Within r2SCAN, Li2La2Rh4B in I4/mmm is found to have an absorption cross section per unit volume of a small sphere in water from 400 to 700 nm of 12 μm²/μm³ and an absorption cross section per unit volume of a small sphere in water from 700 to 1350 nm of 5.3 μm²/μm³. Within r2SCAN, Zr6Bi2P in P-62m, hexagonal is found to have an absorption cross section per unit volume of a small sphere in water from 400 to 700 nm of 15 μm²/μm³ and an absorption cross section per unit volume of a small sphere in water from 700 to 1350 nm of 3.8 μm²/μm³.